Simulation summary

crystal; space group; theory; result; experiment
Rb2Hg3Cl8; C2/m; r²SCAN+rVV10; "hole effective mass along the b axis 1.7 mₑ; hole effective mass along [001] 4.3 mₑ; hole effective mass along a* 47 mₑ"; -
BaCaS2; P4/nmm; r²SCAN+rVV10; "valence-band hole effective mass within the ab plane 0.77 mₑ; hole effective mass along [001] 3.0 mₑ"; -
In3IBr2; I4/mmm; r²SCAN+rVV10; "valence-band hole effective mass within the ab plane 0.20 mₑ; hole effective mass along [001] 0.87 mₑ"; -
neodymium hydroxychloride (Nd(OH)2Cl); P21/m; r²SCAN; "hole effective mass along the b axis 1.2 mₑ; hole effective mass at 19° from the normal to the ab plane 1.9 mₑ; m* of holes at 19° from the a-axis 2.6 mₑ"; -
C18H16N2O; P-1; r²SCAN+rVV10; "effective hole mass 15° away from the [1−11] direction 4.2 mₑ; effective hole mass 19° away from the [111] direction 7.2 mₑ; effective hole mass 8° away from the [10−1] direction 22 mₑ"; -
Sr3As4; Fdd2; r²SCAN+rVV10; "a-axis hole mass mh,a 1.2 mₑ; hole effective mass along [001] 1.3 mₑ; hole effective mass along the b axis 2.8 mₑ"; -
Mg3HfZr2N6; C2/m; r²SCAN; "effective hole mass 19° away from the [10−1] direction 0.81 mₑ; hole effective mass along the b axis 0.95 mₑ; effective hole mass 22° away from the [101] direction 0.96 mₑ"; -
Na2UO3; C2/m; r²SCAN+U; m* of holes at 2° from the a-axis 13 mₑ; -
NaMnAs2O7; C2; r²SCAN+U; "effective hole mass 23° away from the [101] direction 0.57 mₑ; hole effective mass along the b axis 0.88 mₑ"; -
Ag2GeO3; Cmc21; r²SCAN; "a-axis hole mass mh,a 1.3 mₑ; hole effective mass along [001] 4.5 mₑ; hole effective mass along the b axis 5.0 mₑ"; -
KSmGeSe4; P21; r²SCAN+rVV10; "hole effective mass along the b axis 0.28 mₑ; m* of holes at 7° from the a-axis 3.1 mₑ; hole effective mass at 7° from the normal to the ab plane 8.7 mₑ"; -
CoTa2S6; C2/m; r²SCAN+rVV10; "hole effective mass along the b axis 0.20 mₑ; hole effective mass at 11° from the normal to the ab plane 3.7 mₑ"; -
Li3BS3; Pnma; r²SCAN; "hole effective mass along the b axis 1.3 mₑ; hole effective mass along [001] 1.3 mₑ; a-axis hole mass mh,a 8.9 mₑ"; -
RbCr2RhO8; C2/m; r²SCAN; "hole effective mass along the b axis 0.91 mₑ; hole effective mass at 2° from the c axis 32 mₑ"; -
Pu2PoO6; P-3m1; r²SCAN; "valence-band hole effective mass within the ab plane 5.5 mₑ; hole effective mass along [001] 47 mₑ"; -
YMn2PaO8; C2; r²SCAN+U; "out-of-plane hole effective mass (⊥ ab) 1.5 mₑ; a-axis hole mass mh,a 5.2 mₑ; hole effective mass along the b axis 9.8 mₑ"; -
silver zinc pyrophosphate (Ag2ZnP2O7); P42/mnm; r²SCAN; "valence-band hole effective mass within the ab plane 21 mₑ; hole effective mass along [001] 38 mₑ"; -
Cu2SnCl6; R3; r²SCAN+rVV10; valence-band hole effective mass within the ab plane 2.8 mₑ; -
Na3MnNp2N6; C2/m; r²SCAN; "effective hole mass 2° away from the [101] direction 5.8 mₑ; hole effective mass along [10−1] 9.4 mₑ"; -
Ce2Te7O17Cl2; P2/c; r²SCAN; "hole effective mass along the b axis 1.0 mₑ; a-axis hole mass mh,a 4.0 mₑ; out-of-plane hole effective mass (⊥ ab) 23 mₑ"; -
C20H10F8O4; P-1; r²SCAN+rVV10; "m* of holes at 8° from the a-axis 1.8 mₑ; mh* (9° from b*) 3.0 mₑ"; -
K2Mg3H8; C2/m; r²SCAN; "hole effective mass along the b axis 0.97 mₑ; m* of holes at 8° from the a-axis 2.6 mₑ; hole effective mass at 8° from the normal to the ab plane 10 mₑ"; -
RbTl2CdF5; Immm; r²SCAN; "hole effective mass along [001] 0.84 mₑ; hole effective mass along the b axis 1.6 mₑ; a-axis hole mass mh,a 4.2 mₑ"; -
LiBiPd2O4; P4/nmm; r²SCAN; "valence-band hole effective mass within the ab plane 1.1 mₑ; hole effective mass along [001] 0.64 mₑ"; -
CsMn2SbCl8; R32; r²SCAN+U+rVV10; "valence-band hole effective mass within the ab plane 8.8 mₑ; hole effective mass along [001] 9.9 mₑ"; -
CsAgAl2Cl8; P-3; r²SCAN+rVV10; "valence-band hole effective mass within the ab plane 6.0 mₑ; hole effective mass along [001] 23 mₑ"; -
MnAl2Se2S2; C2; r²SCAN; "hole effective mass at 19° from the c axis 2.7 mₑ; hole effective mass along the b axis 3.5 mₑ; hole effective mass at 19 degrees from the direction perpendicular to the bc plane 5.2 mₑ"; -
zinc(II) selenide (ZnSe); P42/mnm; r²SCAN; "valence-band hole effective mass within the ab plane 1.1 mₑ; hole effective mass along [001] 1.2 mₑ"; "ZnSe (F-43m): hole mass = 0.6 m_e (density-of-states); ZnSe (zincblende, F-43m): hole mass = 0.6 m_e (300 K)"
CsPdHBr6; P-1; r²SCAN+rVV10; "effective hole mass 25° away from the [110] direction 0.99 mₑ; hole effective mass at 2° from the c axis 2.2 mₑ; effective hole mass 5° away from the [1−10] direction 31 mₑ"; -
Na2Mn(SO4)2·2H2O; P21/c; r²SCAN+U; "hole effective mass along the b axis 17 mₑ; a-axis hole mass mh,a 24 mₑ"; -
LiInBr4; P-42c; r²SCAN+rVV10; "valence-band hole effective mass within the ab plane 3.1 mₑ; hole effective mass along [001] 3.1 mₑ"; -
SrGe2O5; C2/c; r²SCAN; "hole effective mass at 2° from the c axis 2.2 mₑ; hole effective mass at 2 degrees from the direction perpendicular to the bc plane 3.4 mₑ; hole effective mass along the b axis 8.9 mₑ"; -